Formula  Symmetry  Functional  Remark  Average volume per atom [Å3/atom]
Rb2PdBrCl2I  Amm2  LAK  -  35
S2Sc4Ta  Cmcm, #63  HSE06  -  20
CuAg3Cd2Ge2S2Te6  P1  MACE-MPA-0 (machine-learned potential)  -  30
Mg5PdRh4  P4/mmm, #123  r²SCAN  -  15
Br4Cl2KMgSb  C2, #5  OFR2  -  31
AgBS2  C2/c  HSE06  doubtful: it relaxed to a cell whose proportions differ from the given one's by over 8%  22
Ge2HfNi  P21/m, #11  HSE06  -  16
Nb2Mo2WAl  Cm  HSE12s  -  16